First-principles data

[PET-OMat-S (machine-learned potential)] ZnS (Cm), I substituting for S (site 4 of 5), 1 in 15: energy of substitution = 1.74 eV
[DFT-PBE] NiSi2 (Fm-3m), Ru substituting for Ni, 1 in 8: energy of substitution = -0.17 eV
[DFT-PBEsol] trigonal GeSb4Te7, Pb substituting for Sb (site 2 of 2), 1 in every 12 substituted (remark: doubtful: it includes the strain energy of another functional's geometry): energy of substitution = -0.28 eV
[MACE-MPA-0 (machine-learned potential)] ordered Sn0.25Si0.75O2 (Immm, no. 71), In substituting for Sn, 1 in every 4 substituted: energy of substitution = 1.21 eV
[BLYP] rutile IrO2, Fe substituting for Ir, 1 in every 8 substituted (remark: doubtful: it includes the strain energy of another functional's geometry): energy of substitution = -1.23 eV
[WC] H2InCrO4 (Pm, no. 6), Hg substituting for In, 1 in every 4 substituted (remark: doubtful: it includes the strain energy of another functional's geometry): energy of substitution = 3.02 eV
[DFT (r2SCAN)] Ta2O5 (Pbam, no. 55), W substituting for Ta, 1 in every 8 substituted (remark: doubtful: it includes the strain energy of another functional's geometry): energy of substitution = 3.86 eV
[revPBE] OsO2 (P42/mnm, no. 136), Ta substituting for Os, 1 in every 8 substituted (remark: doubtful: it includes the strain energy of another functional's geometry): energy of substitution = -5.10 eV
[PBE+D3(BJ)] TaWS2Se2 (P-6m2), Bi substituting for Se, 1 in 8: energy of substitution = 2.06 eV
[DFT-PBE] LaYAlGaO6 (R3, no. 146), Zn substituting for Al, 1 in every 4 substituted: energy of substitution = 6.05 eV
[PW91] Se (P3121, no. 152), I at a substitutional site, 1 in every 27 substituted (remark: doubtful: it includes the strain energy of another functional's geometry): energy of substitution = 0.94 eV
[PW91] Nb4AsP3 (Cc), Ge substituting for P (site 2 of 3), 1 in 12 (remark: doubtful: it includes the strain energy of another functional's geometry): energy of substitution = 1.74 eV
[MACE-MPA-0 (machine-learned potential)] ordered AgGa0.5Al0.5O2 (P-3m1, no. 164), Si substituting for Ga, 1 in every 4 substituted: energy of substitution = -1.80 eV
[SevenNet-0 (machine-learned potential)] FeSi-type CoSi, Al substituting for Si, 1 in every 16 substituted: energy of substitution = -0.19 eV
[DFT-PBE] SrFeCO2 (P4/mmm), Ni substituting for Fe, 1 in 6: energy of substitution = 1.17 eV
[AM05] ordered Ge1.5Si1.5N4 (R3, no. 146), C substituting for N (next to 3 Si), 1 in every 16 substituted (remark: doubtful: it includes the strain energy of another functional's geometry): energy of substitution = 2.92 eV
[DFT-PBE] In2AlSb3 (P3m1, no. 156), Mg substituting for In (site 4 of 4), 1 in every 12 substituted (remark: doubtful: it includes the strain energy of another functional's geometry): energy of substitution = -0.10 eV
[DFT-PBE] Pt3Pd2Ni3Si4 (Pm, no. 6), As substituting for Si (next to 2 Ni, 1 Pd and 4 Pt), 1 in every 8 substituted: energy of substitution = 1.30 eV
[DFT (LDA)] MgZn3S2Se2 (P3m1), In substituting for Zn (next to 4 Se), 1 in 12 (remark: doubtful: it includes the strain energy of another functional's geometry): energy of substitution = 1.61 eV
[DFT-PBE] TaRu3 (Pm-3m, no. 221), Au substituting for Ru, 1 in every 24 substituted: energy of substitution = -0.01 eV
[DFT-PBEsol] NbReSi (P31m, no. 157), Ge substituting for Si (6-fold site), 1 in every 9 substituted (remark: doubtful: it includes the strain energy of another functional's geometry): energy of substitution = 1.15 eV
[DFT-PBE] rhombohedral LaAlO3, Ge substituting for Al, 1 in every 8 substituted (remark: doubtful: it includes the strain energy of another functional's geometry): energy of substitution = 6.85 eV
[DFT (r2SCAN)] Si2CGe (P-4m2, no. 115), Bi substituting for Ge, 1 in every 8 substituted (remark: doubtful: it includes the strain energy of another functional's geometry): energy of substitution = 2.74 eV
[DFT (r2SCAN)] Sc2InN3 (Immm, no. 71), C substituting for N (site 1 of 2), 1 in every 15 substituted: energy of substitution = 3.91 eV